Task: estimate the RPBE at r2SCAN's lattice result for the boron–chlorine complex (B$_{\mathrm{C}}$–Cl$_{\mathrm{C}}$) in 4H-SiC [#186] (4H polytype, charge -2, C1 symmetry, local vibrational mode: the only one, mainly a stretch of Si-B) (remark: may lie within the host's longitudinal optical band).
Answer: wave number within the harmonic approximation 961 cm^-1

Task: estimate the r2SCAN with semicore states result for a Ga atom (bonded to 4 O at 1.82 to 1.91 Å) in amorphous In-Ga-Zn oxide (In:Ga:Zn = 1:3:6) (defect-free, quenched sample 8) (remark: such values missed their lab check; a learned potential made the glass).
Answer: gallium-71 quadrupolar coupling C_Q 17.8 MHz

Q: What does PBE0-D3(BJ)//ωB97X-D3(BJ) give for the gas-phase ligand exchange NiCl2 + Si(CH3)3(N(CH3)2) → Ni(N(CH3)2)Cl + SiCl(CH3)3 (remark: not checked against measurements)?
A: The enthalpy change of the reaction at 298 K is -7.1 kJ/mol.

Task: estimate the optB88-vdW//rev-vdW-DF2 result for IrF$_6$* + H* → IrF$_5$* + HF* on Ir(211) (5.5 H/nm² precoverage) (A = 1.09 nm²) (remark: the same calculation in rev-vdW-DF2 missed its lab check on clean surfaces' barriers; only an estimate, as no saddle converged).
Answer: barrier height from the separately adsorbed reactants 0.86 eV

Task: estimate the rev-vdW-DF2 result for a bilayer of GaSe-type Ga2SSe (Se-Ga-Ga-S from the bottom) on PtSe2 midway between AbC AccA and AbC BaaB stacking (sites lettered from the bottom, anions in capitals, strained to a common lattice) (remark: not checked against measurements; sensitive to the choice of valence shells).
Answer: energy relative to AbC AccA stacking 16.09 meV per unit cell and interlayer spacing d (between the facing atomic planes) 3.213 Å

Q: What does DD-RSH-CAM give for interstitial Fe in Dy2O3 [Ia-3] (remark: a lower state may be missing; less sure for a partly filled d or f shell; the host's gap may be too wide; this method missed its lab check)?
A: The E(0/1-) - E$_{VBM}$ is 6.53 eV and the E$_{CBM}$ - E(0/1-) is 0.20 eV.

Task: estimate the r2SCAN+rVV10 result for a Si atom (bonded to 4 Br) of intact adsorbed SiBr4 on bare Rh(111) (coverage 1.01 per nm²) (remark: at best metastable, as a reacted form is lower).
Answer: smallest bonded Si–Br distance 2.20 Å, longest Si–Br bond 2.24 Å and height above the topmost non-hydrogen atom of the adsorbate-free surface 3.5 Å

Task: estimate the DD-PBE0 on HSE06 geometries result for the carbon–zirconium complex (C$_{\mathrm{N}}$–Zr$_{\mathrm{Al}}$) in wurtzite AlN [#186] (charge +1, spin 1/2, about C3v symmetry, nucleus: N with 4 Al at 1.90 to 1.96 Å, 5.08 Å from the atom with the most spin).
Answer: a$_{iso}$(¹⁴N) 0.96 MHz, ¹⁴N anisotropic hyperfine constant b (A∥ = a + 2b) 0.60 MHz, e²Qq/h (¹⁴N) 0.55 MHz and spin density integrated over the atom's Voronoi cell 0.011 electrons

Q: What does PBE0-D3(BJ)//ωB97X-D3(BJ) give for the gas-phase ligand-exchange reaction RuHCl$_3$ + AlH$_3$ → RuH$_2$Cl$_2$ + AlH$_2$Cl (remark: not checked against measurements; a ground state's spin is unsure)?
A: The enthalpy change of the reaction at 298 K is -161.3 kJ/mol.

Q: What does RPBE//r2SCAN+rVV10 give for the etch step (*Si)SiH2F + H(g) → *Si• + SiH3F(g) (H• breaking the last Si-Si back bond) on Si(111), with one H on each top Si atom (1.15 nm² cell) (remark: not checked against measurements)?
A: The initial-state adsorption energy E$_{ad}$ (negative for binding) is 0.02 eV, the energy of the separated products relative to the separated reactants is -1.33 eV, the energy of reaction from infinitely separated reactants to surface-bound products prior to desorption is -1.24 eV and the desorption energy E$_{des}$ of the volatile product is -0.10 eV.

Q: What does HSE06 on r2SCAN+rVV10 geometries give for the polar Pca2₁ phase of Hf$_{0.5}$Zr$_{0.5}$O$_2$ with 6.25 cat.% Al and F on 3.12% of anion sites (stress-free, single Hf$_{15}$Zr$_{15}$Al$_2$O$_{62}$F$_2$ special quasirandom structure, collective polarization reversal through the Pbcm intermediate with oxygen crossing the cation planes)?
A: The computed band gap (at the transition state) is 5.7 eV.

Task: estimate the r2SCAN+rVV10 result for the reaction N-H* + N-ZnEt* → (N)2Zn* + C2H6 (later ligand exchange; following N-H* + ZnEt2 → N-ZnEt* + C2H6; the grafted Zn is bonded to one N and one NH2 of the surface) on β-Si3N4(0001) with 6.0 NH2 and 6.0 NH per nm² (1.50 nm² cell).
Answer: energy of the slab's highest occupied state with respect to vacuum prior to reaction -4.45 eV, pre-reaction slab LUMO (vs. vacuum) -0.74 eV and Δμ$_⊥$ per cell (TS minus unreacted surface, positive toward vacuum) 0.16 e Å